DFT results

Within PBEsol, lead iron tantalum oxide (Pb₂FeTaO₆) (space group P4/mmm, No. 123) (remark: not the ground state) is found to have a reflectance at 589 nm of 23.98 %, a refractive index at 589 nm of 2.882, an extinction coefficient at 589 nm of 0.307, a refractive index at 193 nm of 2.013 and an extinction coefficient at 193 nm of 1.982.
Within r2SCAN, Co₂BiSbO₆ (space group R3̄, No. 148) is found to have a reflectance at 589 nm of 18.25 %, a refractive index at 589 nm of 2.448, an extinction coefficient at 589 nm of 0.296, a refractive index at 193 nm of 1.990 and an extinction coefficient at 193 nm of 1.397.
Within MGGAC, tantalum sulfide (TaS₂) (space group R3̄m, No. 166) is found to have a reflectance at 589 nm of 35.72 %, a refractive index at 589 nm of 2.082, an extinction coefficient at 589 nm of 1.859, a refractive index at 193 nm of 2.739 and an extinction coefficient at 193 nm of 1.689.
calcium nickel oxide (CaNiO₂) (space group P4/mmm, No. 123) was studied in r2SCAN (remark: doubtful: two programs disagree under PBEsol), where its reflectance at 589 nm equals 17.62 %, its refractive index at 589 nm equals 1.901 and its extinction coefficient at 589 nm equals 0.903.
potassium barium platinum oxide (K₂BaPtO₄) (space group I4̄m2, No. 119) ((001) in-plane biaxial strain of +1%) was studied in r2SCAN, where its reflectance at 589 nm equals 17.41 %, its refractive index at 589 nm equals 1.262, its extinction coefficient at 589 nm equals 0.998, its refractive index at 193 nm equals 2.343 and its extinction coefficient at 193 nm equals 0.708.
Within r2SCAN, magnesium iridium oxide (Mg₃IrO₆) (space group R3̄, No. 148) ((0001) in-plane biaxial strain of -1%) is found to have a reflectance at 589 nm of 30.94 %, a refractive index at 589 nm of 1.692, an extinction coefficient at 589 nm of 1.598, a refractive index at 193 nm of 2.136 and an extinction coefficient at 193 nm of 1.285.
Al5NAs2Sb2 (space group Cm) (at 1 GPa) was studied in PBEsol, where its reflectance at 589 nm equals 32.97 %, its refractive index at 589 nm equals 3.652, its extinction coefficient at 589 nm equals 0.391, its refractive index at 193 nm equals 1.160 and its extinction coefficient at 193 nm equals 2.447.
Within PBEsol, uranium copper silicide (UCu₂Si₂) (space group I4/mmm, No. 139) is found to have a reflectance at 589 nm of 50.14 %, a refractive index at 589 nm of 3.836, an extinction coefficient at 589 nm of 2.718, a refractive index at 193 nm of 1.918 and an extinction coefficient at 193 nm of 2.600.